DFT results

formula, symmetry, method, result
AgNiF₆, "P2₁/c, #14", HSE06 hybrid DFT, size of the largest magnetic moment inside any silver atomic sphere 1.00 μB; size of the largest magnetic moment inside any nickel atomic sphere 0.87 μB; size of the largest magnetic moment inside any fluorine atomic sphere 0.12 μB
V(CO₃)₂, "P2₁/c, #14", HSE06 hybrid DFT, size of the largest magnetic moment inside any vanadium atomic sphere 0.81 μB
CuAuO₂, "C2/m, #12", HSE06 hybrid DFT, size of the largest magnetic moment inside any copper atomic sphere 0.38 μB
ZnCr(BO₃)₂, "R3̄, #148", HSE06 hybrid DFT, size of the largest magnetic moment inside any chromium atomic sphere 1.76 μB
Sr₃VO₆, "Cmc2₁, #36", HSE06 hybrid DFT, size of the largest magnetic moment inside any oxygen atomic sphere 0.48 μB
YbFe₂P₂, "I4/mmm, #139", HSE06 hybrid DFT, size of the largest magnetic moment inside any iron atomic sphere 2.10 μB
Sr₂MnSnO₆, "Fm3̄m, #225", HSE06 hybrid DFT, size of the largest magnetic moment inside any manganese atomic sphere 2.60 μB
Na₂MnGeBr₆, "R3, #146", HSE06 hybrid DFT, size of the largest magnetic moment inside any manganese atomic sphere 4.54 μB